Calculated properties

Calculations on CsAgTeS<sub>3</sub> (P2<sub>1</sub>3, No. 198) with r2SCAN+rVV10 yield a shear modulus of 5 GPa and a Young's modulus of 13 GPa.
With r2SCAN meta-GGA, we obtain for Ti<sub>2</sub>P<sub>5</sub>O<sub>16</sub> (P2/c, No. 13) a shear modulus of 36 GPa and a Young's modulus of 82 GPa.
Calculations on Li2NiO2 (P-3m1) with r2SCAN+U yield a shear modulus of 83 GPa and a Young's modulus of 206 GPa.
With r2SCAN+rVV10, we obtain for Sc<sub>5</sub>O<sub>7</sub> (C2/m, No. 12) a shear modulus of 90 GPa and a Young's modulus of 227 GPa.
With r2SCAN+rVV10, we obtain for ZnIn<sub>2</sub>GeN<sub>4</sub> (Pc, No. 7) a shear modulus of 73 GPa and a Young's modulus of 192 GPa.
Calculations on Ti4CO (I41md) with r2SCAN meta-GGA yield a shear modulus of 107 GPa and a Young's modulus of 272 GPa.
Calculations on aluminium trifluoride (C2/m, No. 12) with r2SCAN meta-GGA yield a shear modulus of 18 GPa and a Young's modulus of 47 GPa.
With r2SCAN+rVV10, we obtain for SiAs<sub>4</sub>Te<sub>8</sub> (F-43m, No. 216) a shear modulus of 9 GPa and a Young's modulus of 26 GPa.
With r2SCAN+U+rVV10, we obtain for β-NiUO<sub>4</sub> a shear modulus of 64 GPa and a Young's modulus of 167 GPa.
Calculations on Ca<sub>3</sub>Bi<sub>2</sub>Te<sub>6</sub> (R-3m, No. 166) with r2SCAN meta-GGA yield a shear modulus of 17 GPa and a Young's modulus of 41 GPa.
With r2SCAN meta-GGA, we obtain for NiPtSi<sub>2</sub> (P2<sub>1</sub>/m, No. 11) a shear modulus of 86 GPa and a Young's modulus of 224 GPa.
Calculations on IrSb6O12 (R-3) with r2SCAN meta-GGA yield a shear modulus of 14 GPa and a Young's modulus of 35 GPa.